MgZr6In (Fm-3m, #225) by r²SCAN => D_calc 6.38 g cm⁻³, energy above the convex hull of competing phases 14 meV atom⁻¹, cohesion energy 4.92 eV/atom, density of states at the Fermi level 0.91 per eV per atom
MgZr6Al3C8 (Pm, #6) by r²SCAN => D_calc 5.51 g cm⁻³, energy above the convex hull of competing phases 86 meV atom⁻¹, cohesion energy 6.64 eV/atom, density of states at the Fermi level 0.13 per eV per atom
ThZrNi2InBi (Fdd2, #43) by r²SCAN => D_calc 9.65 g cm⁻³, energy above the convex hull of competing phases 65 meV atom⁻¹, cohesion energy 4.81 eV/atom
AgHgCdInS4 (Pc, #7) by r2SCAN+rVV10 => D_calc 5.56 g cm⁻³, energy above the convex hull of competing phases 18 meV atom⁻¹, cohesion energy 3.05 eV/atom
PbHfV2O8 (I-4) by r2SCAN+U => D_calc 7.16 g cm⁻³, energy above the convex hull of competing phases 87 meV atom⁻¹
YAlSi (Cmcm, #63) by vdW-DF-cx => D_calc 3.90 g cm⁻³, energy above the convex hull of competing phases 210 meV atom⁻¹, density of states at the Fermi level 0.54 per eV per atom
La6MgIn (P4/mmm, #123) by r²SCAN => D_calc 6.07 g cm⁻³, energy above the convex hull of competing phases 26 meV atom⁻¹, cohesion energy 3.67 eV/atom, density of states at the Fermi level 1.13 per eV per atom
Ca2MgTe3 (P-3m1, #164) by r2SCAN+rVV10 => D_calc 4.51 g cm⁻³, energy above the convex hull of competing phases 26 meV atom⁻¹, cohesion energy 3.89 eV/atom